Simulation summary

MnYCsCl₆ in P3̄1c by HSE06 => ρ_calc 2.607 g/cm3, average nearest-neighbour interatomic distance 2.675 Å, a-axis length 6.813 Å, c-axis length 15.51 Å
Au₂CO₃ in P2₁/m by PBEsol => ρ_calc 9.241 g/cm3, average nearest-neighbour interatomic distance 1.556 Å, a-axis length 3.023 Å, lattice parameter b 9.335 Å, c-axis length 5.973 Å, β angle of the conventional unit cell 104.6 degrees
BeK₄AsP in R3m by r²SCAN => ρ_calc 1.934 g/cm3, average nearest-neighbour interatomic distance 2.767 Å, a-axis length 5.625 Å, c-axis length 25.51 Å, average Be-site bond length (2 nearest neighbors) 2.026 Å
Rh₂Ta in I4₁/amd by r²SCAN => ρ_calc 14.32 g/cm3, average nearest-neighbour interatomic distance 2.688 Å, a-axis length 3.859 Å, c-axis length 24.10 Å, shortest Rh nearest-neighbor distance 2.666 Å
CoPbCsH₆ in Cm by PBEsol => ρ_calc 5.460 g/cm3, average nearest-neighbour interatomic distance 1.777 Å, a-axis length 8.462 Å, lattice parameter b 4.882 Å, c-axis length 5.965 Å, β angle of the conventional unit cell 90.03 degrees
HfZr₂SrBa₂O₉ in P3̄m1 by HSE06 => ρ_calc 6.651 g/cm3, average nearest-neighbour interatomic distance 2.247 Å, a-axis length 5.890 Å, c-axis length 7.207 Å, average Hf-site bond length (6 nearest neighbors) 2.071 Å
Al₄NiPt₂Ir in Cmmm by r²SCAN => ρ_calc 11.52 g/cm3, average nearest-neighbour interatomic distance 2.552 Å, a-axis length 6.087 Å, lattice parameter b 12.12 Å, c-axis length 2.927 Å, average Ir-site bond length (14 nearest neighbors) 2.761 Å
molybdenum ditelluride in P6₃mc by r2SCAN+rVV10 => ρ_calc 7.650 g/cm3, average nearest-neighbour interatomic distance 2.737 Å, a-axis length 3.517 Å, c-axis length 14.23 Å, average Mo-site bond length (6 nearest neighbors) 2.737 Å [experiment: MoTe2 (P63/mmc): density 7.7 g/cm³]
AlInSrSe₄ in P4/nbm by HSE06 => ρ_calc 4.468 g/cm3, average nearest-neighbour interatomic distance 2.558 Å, a-axis length 7.854 Å, c-axis length 6.572 Å, average In-site bond length (4 nearest neighbors) 2.601 Å
SNF in P4̄2₁c by r2SCAN+D3(BJ) => ρ_calc 2.566 g/cm3, average nearest-neighbour interatomic distance 1.575 Å, shortest N–neighbor distance in the first coordination shell 1.540 Å [experiment: density 2.326 g/cm³]
B3AlN2As2 in Pm by r²SCAN => ρ_calc 4.480 g/cm3, average nearest-neighbour interatomic distance 1.734 Å, a-axis length 5.167 Å, lattice parameter b 3.136 Å, c-axis length 5.428 Å, β angle of the conventional unit cell 90.45 degrees
ordered Mg₂PdGa₀.₅Al₀.₅ in P6̄ by r²SCAN => ρ_calc 4.720 g/cm3, average nearest-neighbour interatomic distance 2.689 Å, a-axis length 7.593 Å, c-axis length 8.600 Å